According to r2SCAN+U, the (100) surface of Cu2Ni4(TeO6)(TeO3)2 in P21212 (on: cation) has an E_ads (H₂O, metal/metalloid ion site) of -1.03 eV, an E_ads (NH₃, metal/metalloid ion site) of -1.51 eV and a ΔΔE_ads(H₂O − NH₃) at a metal/metalloid ion site of 0.48 eV.

At the r²SCAN level, a (100)-oriented rutile germanium dioxide surface in P4₂/mnm (on: cation) shows an E_ads (H₂O, metal/metalloid ion site) of -1.26 eV, an E_ads (NH₃, metal/metalloid ion site) of -1.43 eV and a ΔΔE_ads(H₂O − NH₃) at a metal/metalloid ion site of 0.17 eV.

According to r2SCAN+U, the (001) surface of manganostibite (Mn₇SbO₈(AsO₄)) (remark: with the H2O split) has an E_ads (H₂O, metal/metalloid ion site) of -1.35 eV and a ΔΔE_ads(CO − H₂O) at a metal/metalloid ion site of 0.92 eV.

At the r²SCAN level, a (100)-oriented B-tantalum pentoxide surface (on: cation) (remark: with the H2O split) shows an E_ads (H₂O, metal/metalloid ion site) of -1.06 eV and a ΔΔE_ads(H₂O − NH₃) at a metal/metalloid ion site of 0.26 eV.